First-principles data

| compound | symmetry | case | functional | result | measured |
|---|---|---|---|---|---|
| SrCdSiS4 | Ama2, no. 40 | - | r²SCAN | density ρ 3.50 g/cm³; E_coh 4.09 eV per atom | SrCdSiS4 (orthorhombic): density = 3.559 g/cm³ (single crystal, calculated from X-ray cell) |
| GaAlO3 | R-3, no. 148 | - | r²SCAN | density ρ 5.30 g/cm³; formation energy ΔEcp relative to the most competing phases 13 meV atom⁻¹; E_coh 5.68 eV per atom | - |
| ScOBr | Pmmn | - | r²SCAN | density ρ 3.73 g/cm³; formation energy ΔEcp relative to the most competing phases -39 meV atom⁻¹; E_coh 5.78 eV per atom | - |
| Nb2MoB | Cmcm, no. 63 | - | r²SCAN | density ρ 8.58 g/cm³; formation energy ΔEcp relative to the most competing phases 49 meV atom⁻¹; D(EF) 0.46 per eV per atom | - |
| dipotassium disilicate | C2/c, no. 15 | - | r2SCAN+rVV10 | density ρ 2.49 g/cm³; formation energy ΔEcp relative to the most competing phases 18 meV atom⁻¹; E_coh 5.61 eV per atom | K2Si2O5 (phase not stated): density = 2.456 g/cm³ (298 K) |
| TiGe2O6 | P312 | no spin | r2SCAN+rVV10 | density ρ 5.67 g/cm³; E_coh 5.58 eV per atom | - |
| Ba3Pb5S8 | P1 | - | r2SCAN+rVV10 | density ρ 6.04 g/cm³; formation energy ΔEcp relative to the most competing phases 9 meV atom⁻¹; E_coh 4.25 eV per atom | - |
| LiNbCo2 | Fm-3m, no. 225 | no spin | r²SCAN | density ρ 7.43 g/cm³; E_coh 4.24 eV per atom; D(EF) 0.30 per eV per atom | - |
| RbSrCl3 | Pnma, no. 62 | - | r2SCAN+rVV10 | density ρ 2.84 g/cm³; formation energy ΔEcp relative to the most competing phases 33 meV atom⁻¹; E_coh 4.00 eV per atom | - |
| Rb2AgScF6 | Fm-3m | - | r2SCAN+rVV10 | density ρ 4.33 g/cm³; formation energy ΔEcp relative to the most competing phases 4 meV atom⁻¹; E_coh 4.66 eV per atom | - |
| HfTiCCl2 | P21/m, no. 11 | - | PBEsol | density ρ 5.96 g/cm³; D(EF) 0.31 per eV per atom | - |
| BaHg | Pm-3m, no. 221 | - | r²SCAN | density ρ 7.77 g/cm³; formation energy ΔEcp relative to the most competing phases -46 meV atom⁻¹; E_coh 1.84 eV per atom; D(EF) 0.69 per eV per atom | - |
| Li4Mg2AlSi | P3m1, no. 156 | - | r²SCAN | density ρ 1.48 g/cm³; E_coh 2.40 eV per atom; D(EF) 0.229 per eV per atom | - |
| Cs2TlYBr6 | Fm-3m, no. 225 | - | r2SCAN+rVV10 | density ρ 4.24 g/cm³; formation energy ΔEcp relative to the most competing phases 41 meV atom⁻¹; E_coh 3.60 eV per atom | - |
| Na5CaSnSb | R3m | - | r2SCAN+rVV10 | density ρ 3.05 g/cm³; E_coh 2.25 eV per atom | - |
| Rh5Zn2Ga37 | P422, no. 89 | - | r²SCAN | density ρ 7.01 g/cm³; formation energy ΔEcp relative to the most competing phases 85 meV atom⁻¹; E_coh 3.21 eV per atom; D(EF) 0.28 per eV per atom | - |
| NaPb6Sn | P4/mmm, no. 123 | - | r2SCAN+rVV10 | density ρ 9.84 g/cm³; formation energy ΔEcp relative to the most competing phases 19 meV atom⁻¹; E_coh 2.96 eV per atom; D(EF) 0.44 per eV per atom | - |
| CaAgSn | P63mc | - | r²SCAN | density ρ 6.03 g/cm³; E_coh 3.25 eV per atom; D(EF) 0.428 per eV per atom | - |
| CsRbNaPO4 | P21/m, no. 11 | - | r²SCAN | density ρ 4.01 g/cm³; formation energy ΔEcp relative to the most competing phases -4 meV atom⁻¹; E_coh 4.53 eV per atom | - |
| RbKNa2Br4 | R-3m, no. 166 | - | r2SCAN+rVV10 | density ρ 3.27 g/cm³; formation energy ΔEcp relative to the most competing phases 21 meV atom⁻¹; E_coh 3.11 eV per atom | - |
| NaSbP2S6 | Pc | - | r²SCAN | density ρ 2.84 g/cm³; formation energy ΔEcp relative to the most competing phases 28 meV atom⁻¹; E_coh 3.31 eV per atom | - |
| KTlCl2 | Fm-3m, no. 225 | - | r2SCAN+rVV10 | density ρ 4.87 g/cm³; formation energy ΔEcp relative to the most competing phases 22 meV atom⁻¹; E_coh 3.20 eV per atom | - |
| YSbO3 | P21/c, no. 14 | - | r2SCAN+rVV10 | density ρ 5.31 g/cm³; formation energy ΔEcp relative to the most competing phases 79 meV atom⁻¹; E_coh 5.83 eV per atom | - |
| Zr4Sb3 | I-43d, no. 220 | - | r²SCAN | density ρ 7.52 g/cm³; formation energy ΔEcp relative to the most competing phases 41 meV atom⁻¹; E_coh 5.13 eV per atom; D(EF) 0.72 per eV per atom | - |
| Ba2Au | Pnma | - | r²SCAN | density ρ 6.53 g/cm³; formation energy ΔEcp relative to the most competing phases 45 meV atom⁻¹; E_coh 3.02 eV per atom; D(EF) 1.14 per eV per atom | - |
| Bi3SBr3 | C2/m, no. 12 | - | r2SCAN+rVV10 | density ρ 6.65 g/cm³; formation energy ΔEcp relative to the most competing phases 25 meV atom⁻¹; E_coh 2.73 eV per atom | - |
| CsPd2P2 | P4/mmm | - | r²SCAN | density ρ 5.54 g/cm³; E_coh 3.63 eV per atom; D(EF) 0.62 per eV per atom | - |
| Tm4Pt17Al3 | Pmmm | - | r²SCAN | density ρ 17.62 g/cm³; formation energy ΔEcp relative to the most competing phases -7 meV atom⁻¹; D(EF) 0.43 per eV per atom | - |
| SiTeS | Cc | - | r2SCAN+rVV10 | density ρ 3.73 g/cm³; formation energy ΔEcp relative to the most competing phases 48 meV atom⁻¹; E_coh 3.84 eV per atom | - |
| K4In14Bi9 | R3m, no. 160 | - | r2SCAN+rVV10 | density ρ 6.28 g/cm³; formation energy ΔEcp relative to the most competing phases 25 meV atom⁻¹; E_coh 2.52 eV per atom; D(EF) 0.45 per eV per atom | - |
| defect chalcopyrite cadmium gallium sulfide | I-4, no. 82 | - | r2SCAN+rVV10 | density ρ 4.03 g/cm³; formation energy ΔEcp relative to the most competing phases -30 meV atom⁻¹; E_coh 3.66 eV per atom | density = 4.03 g/cm³ (defect chalcopyrite) |
| RbZr3C2O2 | P63/mmc, no. 194 | - | PBEsol | density ρ 6.18 g/cm³; D(EF) 0.12 per eV per atom | - |